First-principles data

r2SCAN+U run on Mg3Nb2O8 (C2/c, No. 15) finished: G = 72 GPa, E = 186 GPa
r2SCAN run on MgTiNi (P4/nmm, No. 129) finished: G = 43 GPa, E = 110 GPa
r2SCAN run on PrAsO4 (I41/amd) finished: G = 43 GPa, E = 116 GPa
r2SCAN run on La3O3S (R-3, No. 148) finished: G = 45 GPa, E = 116 GPa
r2SCAN run on K3NdSb2O6 (P-3) finished: G = 25 GPa, E = 62 GPa
r2SCAN run on TmIr3Ge7 (R-3c, No. 167) finished: G = 96 GPa, E = 241 GPa
r2SCAN run on LiTi4N4 (I4/m, No. 87) finished: G = 134 GPa, E = 324 GPa
r2SCAN run on Zr3Fe2Si3 (Cmcm, No. 63) finished: G = 95 GPa, E = 234 GPa